Simulation summary

trigonal C4Si3Ta in No. 156 | r2SCAN | density 5.756 g/cm³ | mean distance to the nearest neighbour 1.919 Å | lattice constant a 3.137 Å | lattice constant c 10.61 Å | mean distance from the Ta site to its 4 nearest neighbours 2.069 Å
CaIrGaAl in R3m | OFR2 (remark: doubtful: it includes the strain energy of another functional's geometry) | formation energy -0.6 eV/atom
cubic Se4Sn3Sr in No. 221 | PET-OMAD-S (machine-learned potential) | shear modulus (Hill average) 22.86 GPa | Young's modulus (Hill average) 58.74 GPa | highest zone-centre vibration of the computed cell 176.9 cm⁻¹ | energy of mixing from SnSe and SrSe in the Fm-3m structure 2.794 meV/atom | Poisson's ratio (Hill average) 0.285 | longitudinal speed of sound in a polycrystal 3.625 km/s
cubic NPtV3 in No. 221 | PBEsol+DMFT | largest lasting moment of a d shell in the paramagnet 0.385 μB | largest instantaneous moment of a d shell 1.893 μB | mass enhancement of the quasiparticles 1.518